Crystal	Symmetry	System	Method	Remark	Result
MgCoCrS4	Imma	Nb substituting for Cr, 1 in 4	DFT-PBEsol	doubtful: the moment doesn't fit the electron count, so bands are partly filled on this k-mesh	net spin moment of the cell 7.111 μB; largest spin moment on one atom 2.649 μB
(110) PtLaAs surface	I4_1md	film thickness 7.4 Å	DFT-r2SCAN	-	mean distance to the nearest neighbour 2.667 Å; distance between the film's outermost nuclei 6.281 Å; shortest distance between two atoms 2.452 Å